Simulation summary

At the HSE06 level, Fr₂ScAgCl₆(110) surface (Fm3̄m) (11.0 Å thick film) shows an E_vac − E_CBM of 3.08 eV.

According to PBEsol+D3, Cs₂SrSn₂Se₄(010) surface (C2/m) (4.2 Å thick film) (remark: doubtful: the cells may differ in a second way, such as a distortion that only some of them made, so their differences needn't come from the stated change) has an E_vac − E_CBM of 2.97 eV.

At the TASK level, a slab model of the (112̄0) surface of CdInPSe (ca. 8 Å thick, in the ordered crystal's own setting) shows an E_vac − E_CBM of 3.30 eV.

According to r2SCAN+D3(BJ), CsKNaP(101̄0) surface (P3̄m1) (9.0 Å thick film) has an E_vac − E_CBM of 1.46 eV.